Calculated properties

crystal; symmetry; functional; result
CsRb2Tl3F6; C2/m; DFT (r2SCAN); "mean Bader charge (Cs) 0.89 e; mean Bader charge (Rb) 0.88 e; mean Bader charge (Tl) 0.82 e; mean Bader charge (F) -0.85 e"
TaMnP; P-62m; DFT (r2SCAN); "mean Bader charge (Ta) 1.23 e; mean Bader charge (Mn) 0.33 e; mean Bader charge (P) -1.56 e"
Ba2TiAs2; Ibam; r2SCAN+rVV10; "mean Bader charge (Ba) 1.20 e; mean Bader charge (Ti) 1.22 e; mean Bader charge (As) -1.81 e"
Ga2Al4O9; P-3c1; DFT (r2SCAN); "mean Bader charge (Ga) 2.01 e; mean Bader charge (Al) 2.59 e; mean Bader charge (O) -1.60 e"
Ti6Cr7; R-3m; DFT (r2SCAN); "mean Bader charge (Ti) 0.89 e; mean Bader charge (Cr) -0.76 e"
Sr3BiAlO6; P2_1/c; DFT (r2SCAN); "mean Bader charge (Sr) 1.58 e; mean Bader charge (Bi) 1.65 e; mean Bader charge (Al) 2.57 e; mean Bader charge (O) -1.50 e"
PuSe; R-3m; DFT (r2SCAN); "mean Bader charge (Pu) 1.41 e; mean Bader charge (Se) -1.41 e"
ScMgAg4; Cmmm; DFT (r2SCAN); "mean Bader charge (Sc) 1.57 e; mean Bader charge (Mg) 1.57 e; mean Bader charge (Ag) -0.78 e"